Calculated properties

SSe3Te2Zr3 in P3m1, #156 by MS-B86bl (remark: doubtful: it includes the strain energy of another functional's geometry) -> E_f -1.2 eV/atom
LuNO2Ti in Imma, #74 by MACE-MPA-0 (machine-learned potential) -> E_f -2.7 eV/atom
F6FeLi in R-3, #148 by r2SCAN meta-GGA -> E_f -2.2 eV/atom
Cd2SSn2Te3 in Pmmm, #47 by rSCAN (remark: doubtful: it includes the strain energy of another functional's geometry) -> E_f -0.4 eV/atom
NiSbZr in Cmcm, #63 by rev-vdW-DF2 -> E_f -0.5 eV/atom
Cd2In3NbZn in C2/m, #12 by HSE06 hybrid DFT -> E_f 0.0 eV/atom
Fe3Re13 in Amm2, #38 by DFT (PBEsol) -> E_f 0.1 eV/atom
BrCuINa in P3m1, #156 by TM (remark: doubtful: it includes the strain energy of another functional's geometry) -> E_f -0.8 eV/atom
Pb2Pt2SSe3 in P4mm, #99 by PET-OMAD-S (machine-learned potential) -> E_f -0.3 eV/atom
Cu2FeNi9 in P4/mmm, #123 by DFT (PBEsol) -> E_f 0.0 eV/atom
Mo3Se8V in Imm2, #44 by DFT-LDA (remark: doubtful: it includes the strain energy of another functional's geometry) -> E_f -0.7 eV/atom
F6MnNa2 in P-31m, #162 by vdW-DF-C09 (remark: doubtful: it includes the strain energy of another functional's geometry) -> E_f -2.7 eV/atom